| Formula | Space group | System | Method | Remark | Result | measured |
|---|---|---|---|---|---|---|
| tetragonal ScNa3F2Br4 | I4/mmm | - | r²SCAN | doubtful | effective mass of electrons 2.69 m0 | - |
| Co2Cl3I3 | Amm2 | - | PET-OMat-S (machine-learned potential) | doubtful: it includes the strain energy of another functional's geometry | formation enthalpy -0.51 eV atom⁻¹ | - |
| tetragonal Mn3RuSr8O16 | I4/mmm | - | PBE+U | - | magnetic moment 0.46 μB/atom | - |
| trigonal Al3In3P2Sb4 | P3m1 | under 0.5 GPa pressure | r²SCAN | - | length of lattice vector a 4.340 Å; c 21.20 Å; calculated density 4.680 g/cc; average distance from each atom to its closest neighbor 2.567 Å; shortest Sb–neighbor distance in the first coordination shell 2.659 Å; maximum distance from Sb to its first-shell neighbors 2.827 Å | - |
| SnGeO4 | Pmn21 | -1% biaxial strain in the (010) plane | PET-OMat-S (machine-learned potential) | - | strain-induced change in total energy 2.265 meV/atom; average in-plane stress (tensile positive) -3.198 GPa | - |
| orthorhombic Ga3BP3Sb | Pmm2 | - | GGA-PBE | - | formation enthalpy -0.15 eV atom⁻¹ | - |
| trigonal Ni3Fe2 | P-3m1 | biaxial ε_∥ = -4.5%, (0001) plane | PET-OMat-S (machine-learned potential) | - | atomic volume 10.1 Å3/atom | - |
| 2H-tungsten telluride | - | - | r²SCAN | doubtful: it includes the strain energy of another functional's geometry | formation enthalpy -0.10 eV atom⁻¹ | WTe2 (Pmn21): formation enthalpy -38 kJ/mol, or -0.131 eV/atom (single crystal, 298.15 K, fluorine combustion calorimetry) |
| tetragonal B3SbP4 | P-4m2 | constrained to the B3AlP4 lattice | GFN1-xTB (tight binding) | - | DOS within ~0.2 eV of E_F 0.280 states/eV per atom | - |
| rhombohedral zinc metagermanate | R3c | constrained to the ZnSnO3 lattice | HSE06@PBE | - | computed E_gap 1.79 eV | - |
| YCo2Si2 | I4/mmm | on the lattice of LaCo2Si2 | GGA-PBE | - | DOS within ~0.2 eV of E_F 0.607 states/eV per atom | - |
| tetragonal In2LuSi | P4/mmm | - | revTPSS | - | computed E_gap 0.00 eV | - |
| hexagonal TaBiTe4 | P-6m2 | - | PBE+D3(BJ) | - | calculated density 8.788 g/cc; average distance from each atom to its closest neighbor 2.967 Å; length of lattice vector a 3.692 Å; c 14.41 Å; mean Te-site bond distance (CN = 3) 2.967 Å | - |
| orthorhombic NbVO4 | Cmmm | - | GGA-PBEsol | - | atomic volume 10.8 Å3/atom | - |
| tetragonal SnAl2 | I4/mmm | - | LDA | doubtful | DOS within ~0.2 eV of E_F 0.435 states/eV per atom; mean Fermi velocity ⟨v_F⟩ 12.26 10⁵ m/s | - |
| orthorhombic Cd5Se3Te2 | Imm2 | [100]–[001] shear strain: +3.38% | PET-OMat-S+D3(BJ) (machine-learned potential) | - | strain-induced change in total energy 2.248 meV/atom; shearing stress 0.682 GPa | - |
| tetragonal Li6O2ClBr | P4/mmm | biaxial ε_∥ = -1%, (001) plane | r²SCAN | - | atomic volume 11.7 Å3/atom | - |
| tetragonal ZnSbAsO | P4/nmm | under 6 GPa pressure | r²SCAN | - | volumetric strain -6.226 % | - |
| tetragonal GeSi7 | I-42m | - | r²SCAN | - | θ_D from elastic constants 599.9 K | - |
| ZrPtS4 | P2/m | -3% biaxial strain in the (100) plane | GW (G₀W₀@PBEsol) | - | computed E_gap 0.99 eV | - |
| tetragonal Ni2Co2Fe | I4/mmm | - | WC | - | DOS within ~0.2 eV of E_F 1.106 states/eV per atom; spin polarisation in the vicinity of the Fermi level -69.96 %; maximum atom-resolved spin moment 2.613 Bohr magnetons | - |
| hexagonal InNaGeS4 | P63 | under 2 GPa pressure | GGA-PBE | - | volumetric strain -7.950 % | - |
| tetragonal Sb2S2Te | I41md | - | MACE-MPA-0+D3(BJ) (machine-learned potential) | doubtful: it relaxed to a cell whose proportions differ from the given one's by over 8% | atomic volume 29.3 Å3/atom | - |
| tetragonal AlInSb2 | I-42d | biaxial ε_∥ = +2%, (001) plane | HSE | - | computed E_gap 0.94 eV | - |